Formula & Space group & Method & Bulk modulus K [GPa] \\
\hline
SrLaCdIn & F-43m & PET-MAD-S 1.6 (machine-learned potential) & 41 \\